Simulation summary

Formula	Case	Functional	Remark	Result
a free-standing (011) film of 8 cation layers cut from monoclinic (P21/c) HfO2	with 3 HF taken up on each face per 37 Å² cell	one-shot HSE06 on r2SCAN+rVV10 orbitals and geometries	this method missed its lab check; sensitive to the arrangement of H; the k-mesh can miss a band edge	ionisation energy I from bulk Ev (mean of top and bottom faces) 8.56 eV
polar o-phase (Pca21) ZrO₂ (001) film with 3 layers of metal ions and vacuum on both sides	polar axis c, with 1 × (F⁻ added on the positive face and O replaced by F on the negative face) per 27 Å² cell	one-shot HSE06 on r2SCAN+rVV10 orbitals and geometries	not checked against measurements; the k-mesh can miss a band edge	IE (positive polar face) 6.75 eV; ionisation potential at the negatively polarised face 8.12 eV; electron affinity (EA) on the face with positive polarisation charge 2.12 eV; electron affinity E_vac − EC on the side with negative bound polarization charge 3.50 eV; calculated bandgap (counting any surface states) 4.63 eV
a free-standing (100) film of 8 cation layers cut from non-polar orthorhombic (Pbcn) Hf0.5Zr0.5O2	indexed on a 4.9 × 5.7 × 5.2 Å cell, Hf and Zr in alternate planes, bare	HSE06 on r2SCAN+rVV10 geometries	not checked against measurements; the k-mesh can miss a band edge	ionization energy averaged over both surfaces 8.33 eV; electron affinity averaged over both surfaces 2.75 eV; calculated bandgap (counting any surface states) 5.59 eV